First-principles data

We ran HISS on an S vacancy with added O near the interface of amorphous SiO2 on monolayer MoS2 (1.5 Å into the monolayer MoS2 from interface 1) (remark: one site in one model; shallow levels aren't counted) and found that its q (stable for all EF in the 1L-MoS2 gap) is 0.00 e.